First-principles data

Formula; Symmetry; Theory; Eg^dir − Eg (DD-r2SCANH) [eV]
RbBaAlF6; No. 216; DD-r2SCANH with spin-orbit coupling; 0.00
hexagonal K2GeF6; No. 186; DD-r2SCANH with spin-orbit coupling; 0.00